We ran DFT-r2SCAN on an Y₂SnTe₄(001) slab in C2/m (film thickness 6.8 Å) and found that its work function Φ is 5.52 eV.

We ran DFT-PBEsol on a (100) film of Hf2IrCo2 (about 10 Å thick (on the ordered crystal's own axes), with Fe for the outermost Co) and found that its work function Φ is 3.56 eV.

We ran DFT-PBEsol on a (010) film of RuPdO4 (about 10 Å thick ({110} on the underlying tetragonal axes), with S for the outermost O) and found that its work function Φ is 5.82 eV.

When a sheet of Ta2Te3 in P21/m (2 layers) is calculated with rVV10, the work function Φ is 4.46 eV.